Calculated properties

Within DFT (r2SCAN), a Zn-on-In substitution (site 3 of 3) in In$_2$GaN$_3$ [P-4m2] (1 out of 16) is found to have a lattice parameter a of 3.381 angstrom, a length of lattice vector c of 14.62 angstrom, a mean distance between the dopant and its 4 nearest neighbours of 2.042 angstrom and a volume change per atom of -1.071 %. Within DFT (r2SCAN), neutral V(N) (next to 2 Ga, 1 Mg and 1 Sn) in SnGaMgN3 [Cc, No. 9] (supercell of 36 atoms) is found to have a calculated width of the largest electronic gap close to E$_F$ of 2.216 eV and a calculated HOMO-LUMO energy gap ΔE$_{HL}$ of 0.000 eV.